Calculated properties

RuNi₄(001) [No. 71], 18.6 Å thick layer by r²SCAN => surface energy γ 2.43 J/m²
W₃Ge [No. 223], point defect V_{W}[0], 32 atoms/cell by HSE06 => density of states within about 0.4 eV of the Fermi energy 0.367 states/eV per atom
LaAg₈Zn₄ [No. 12], point defect Ag_{Zn}[0], 26-atom supercell, referenced to the pure elements by SevenNet-0 (machine-learned potential) => formation energy 0.25 eV
Ga₃Al₂P₄Sb(010) [No. 44], 4.0 Å thick layer by PBEsol => valence band maximum below the vacuum level 4.69 eV
LiO [Pnma], (001) surface, 12.3 Å film by LDA (remark: doubtful: it includes the strain energy of another functional's geometry) => surface energy γ 1.25 J/m²
Ag₄CuIn(112̄0) [No. 156], 7.3 Å thick layer by HSE12 => computed electronic band gap 0.00 eV
Pt₃Ni₅Ge₅Si₃ [No. 8], point defect V_{Ge}[0] (site 2 of 4), 32-atom supercell, referenced to the pure elements by MACE-MPA-0 (machine-learned potential) => formation energy 1.54 eV
TiPtSe₄ [No. 12], nanosheet, 3 monolayers by HSE12 => computed electronic band gap 1.26 eV
BaIrAs₂ [No. 63] by PET-OMAD-S (machine-learned potential) => atomic volume 22.2 Å^3/atom
MgRh₂Ni [No. 119] by HSE06 (remark: doubtful: it includes the strain energy of another functional's geometry) => heat of formation -0.19 eV atom⁻¹
InAl₃N₄ [No. 6] by r2SCAN+D4 => computed largest energy gap near the Fermi level 2.718 eV, computed highest occupied to lowest unoccupied eigenvalue gap 2.718 eV
Sc₃P₂ [No. 62] by MS-PBEl => density of states within about 0.4 eV of the Fermi energy 0.668 states/eV per atom
Pt₅Ag₆(001) [No. 12], 13.3 Å thick layer by HSE06 (remark: doubtful: it includes the strain energy of another functional's geometry) => surface energy γ 1.18 J/m²
Zr3C2S [P63/mmc], N substituting for C, 1 in 16 by r2SCAN+SOC => density of states within about 0.4 eV of the Fermi energy 0.242 states/eV per atom
FeIr3 [Pm-3m] by r²SCAN => density of states within about 0.4 eV of the Fermi energy 0.860 states/eV per atom, spin polarization ratio near the Fermi energy 23.40 %, highest spin magnetic moment among all atomic sites 3.276 μB
RbBS₂(101̄0) [No. 167], 7.6 Å thick layer by r²SCAN => computed Eg^dir 3.154 eV
CaBi₂O₄ [No. 166], nanosheet, 1L by LDA => conduction band minimum below the vacuum level 1.90 eV
Y₃Ir₇Ni₂ [No. 12], point defect V_{Ir}[0] (7-fold site), 36-atom supercell, referenced to the pure elements by PBEsol => formation energy 2.05 eV
RhPt₂ [No. 139], point defect Ni_{Rh}, sublattice concentration 1/9 by SevenNet-0 (machine-learned potential) => substitution energy -0.19 eV
Sc₄AgZnGa₂ [No. 166], point defect Ta_{Sc} (8-fold site), sublattice concentration 1/16 by r²SCAN => density of states within about 0.4 eV of the Fermi energy 0.642 states/eV per atom
Ag₂In [No. 62] by PET-MAD-S 1.6 (machine-learned potential) => heat of formation -0.04 eV atom⁻¹
SnGe₃C₂(112̄0) [No. 156], 3.6 Å thick layer by PBEsol => valence band maximum below the vacuum level 4.75 eV
CaMgZn₂Al(100) [No. 119], 10.5 Å thick layer by LDA => electron work function 3.77 eV
Sr₂Cu₃O₅(100) [No. 65], 7.8 Å thick layer by HSE06 => computed electronic band gap 0.00 eV
PdGa₄Al [No. 140] by r²SCAN => a-axis length 6.391 Å, unit cell dimension c 9.909 Å
BaTiAsPO₈ [No. 143] by HSE06 => strong-absorption onset (α = 10 μm⁻¹) 4.792 eV, optical reflectance for 589 nm light 9.034 %, real part of the complex refractive index at 589 nm 1.859, Im(ñ) at 589 nm 0.000, real part of the complex refractive index at 193 nm 1.814, Im(ñ) at 193 nm 0.335
CdHg₂S₃ [No. 119] by GW (G₀W₀@r2SCAN) => computed Eg^dir 0.640 eV
Ag₆InAl(112̄0) [No. 148], 3.8 Å thick layer by SOGGA => density of states within about 0.2 eV of the Fermi energy 0.443 states/eV per atom
Sc₂Zr₂Ag(110) [No. 139], 9.0 Å thick layer by r²SCAN => surface energy γ 1.34 J/m²
ScZrCoSi₂(001) [No. 12], 8.2 Å thick layer by HSE06 => computed electronic band gap 0.00 eV
MgYAl(101̄0) [No. 189], 12.6 Å thick layer by HSE06 => computed electronic band gap 0.00 eV
K2PdF3Br [Amm2] by HSE06 => heat of formation -2.08 eV atom⁻¹